DFT results

* AlNiMoTi in No. 216: GGA-PBEsol elastic stiffness c44 64.45 GPa, directionally averaged bare plasma frequency 4.155 eV, (ρλ)_avg over directions 7.529 10⁻¹⁶ Ω m², Poisson's ratio (Voigt–Reuss–Hill average) 0.344, aggregate compressional wave velocity V_P 6.080 km/s, transverse wave speed c_T in a polycrystalline solid 2.966 km/s
* SnZnTe₂ in No. 166: PET-OMAD-S (machine-learned potential) elastic stiffness c44 28.09 GPa, Poisson's ratio (Voigt–Reuss–Hill average) 0.304, aggregate compressional wave velocity V_P 3.413 km/s, transverse wave speed c_T in a polycrystalline solid 1.810 km/s, Debye temperature from elastic constants 202.2 K
* AgRbTe in No. 194: SevenNet-l3i5 (machine-learned potential) elastic stiffness c44 8.27 GPa, Poisson's ratio (Voigt–Reuss–Hill average) 0.272, aggregate compressional wave velocity V_P 2.744 km/s, transverse wave speed c_T in a polycrystalline solid 1.535 km/s, Debye temperature from elastic constants 154.4 K
* Cd₅Hg₃S₅Se₃ in No. 156: Stillinger-Weber (force field) elastic stiffness c44 27.68 GPa, Poisson's ratio (Voigt–Reuss–Hill average) 0.277, aggregate compressional wave velocity V_P 4.005 km/s, transverse wave speed c_T in a polycrystalline solid 2.225 km/s, Debye temperature from elastic constants 249.0 K
* TiBaAs₂ in No. 194: PET-OMat-S (machine-learned potential) elastic stiffness c44 46.82 GPa, Poisson's ratio (Voigt–Reuss–Hill average) 0.276, aggregate compressional wave velocity V_P 4.318 km/s, transverse wave speed c_T in a polycrystalline solid 2.402 km/s, Debye temperature from elastic constants 272.0 K
* PtPdGe in No. 186: PET-OMat-S (machine-learned potential) elastic stiffness c44 56.56 GPa, Poisson's ratio (Voigt–Reuss–Hill average) 0.360, aggregate compressional wave velocity V_P 4.092 km/s, transverse wave speed c_T in a polycrystalline solid 1.912 km/s, Debye temperature from elastic constants 252.9 K
* TiY₂CaO₆ in No. 146: MACE-MPA-0 (machine-learned potential) elastic stiffness c44 55.09 GPa, Poisson's ratio (Voigt–Reuss–Hill average) 0.300, aggregate compressional wave velocity V_P 6.704 km/s, transverse wave speed c_T in a polycrystalline solid 3.586 km/s, Debye temperature from elastic constants 499.5 K
* Y2TiNbGe2 in P-4m2: PET-OMat-S (machine-learned potential) elastic stiffness c44 51.72 GPa, Poisson's ratio (Voigt–Reuss–Hill average) 0.285